Computed values

- hexagonal La2O3 (space group P-3m1), N on O's site next to a vacancy of La, charge +4, at a 4-fold site of O, C1 symmetry, atom: the defect's N, with 3 O and 2 La as neighbours: r2SCAN meta-GGA largest wavenumber from the one-atom partial Hessian (rest of the lattice frozen) 1240 cm-1, Einstein-oscillator wavenumber ν̃_E for one atom vibrating along its second-stiffest axis in an otherwise rigid lattice 1134 cm-1, single-atom vibrational frequency in the softest direction with all other atoms frozen 702 cm-1
- otherwise H-passivated (110) surface of Si, band of the Sn-H stretch of SnH3 bonded to Si (one mode per cell) at the reacting site after the step SnH4(g) → SnH3* + H* (at two bonded surface atoms (bare Si and bare Si)), A_cell = 1.3 nm²: DFT (PBEsol) (remark: the product may have lower forms) mean bond length ⟨r⟩ of the stretching bonds 1.712 Å
- reaction Ru(PhEt)(chd)* + O* → Ru(cyclo[C(CH2CH2)CHCHCHCHCH])(chd)* + OH* on Ru(10-15) precovered with 5.9 O per nm², 1.69 nm² cell, PhEt: ethylbenzene, chd: 1,3-cyclohexadiene: optB88-vdW//rev-vdW-DF2 (remark: the same calculation in rev-vdW-DF2 missed its lab check on clean surfaces' barriers; a bond is so stretched that an adsorbate may be little more than its pieces; the layer rearranges into a higher form than its reference, and a lower one may exist; the barrier may be far too high, as the path may not begin at the reactant's lowest pose; the search may have missed a lower arrangement of the layer) ΔE‡ from the separately adsorbed reactants 2.44 eV
- polar orthorhombic hafnium oxide (space group Pca2_1, No. 29), Sc-vacancy pair (Sc(Hf)–v(O)), charge +2, spin 1/2, on the O site with 3 Hf at a mean 2.10 Å, about C1 symmetry, nucleus: O with 2 Hf at 2.15 to 2.24 Å and 1 Sc at 2.26 Å, with the most spin: HSE06 hybrid DFT (remark: the electron may be partly the host's own) ¹⁷O A_iso -48.6 MHz, ¹⁷O dipolar hyperfine coupling T (A∥ = a_iso + 2T) -121 MHz, ¹⁷O C_Q -13.5 MHz, quadrupole asymmetry parameter 0.08, atomic spin population (Voronoi partitioning) 0.803 electrons, s contribution to the site's PAW-sphere spin magnetisation 0.012 electrons